Formula & System & Theory & Remark & net force on the projectile [eV/Å] & Distance r from the incident particle to the nearest Cl atom [Å] & Projectile depth d below the host's uppermost atom (d < 0 above it) [Å] & Projectile kinetic energy E$_{k}$ [eV] \\
\hline
initially bare Si(100), with buckled dimers (p(2×2)), after adding 10.2 Cl per nm² & one impact of a neutral 25 eV Kr atom, incident along the normal, on a line that passes 1.55 Å from Cl 0.7 Å below the top and 1.81 Å from Cl 1.9 Å below the top, slab at 0 K, at the moment of the greatest force on the projectile & r2SCAN molecular dynamics & one trajectory, not a mean & 12.5 & 2.12 & -0.38 & 18.72 \\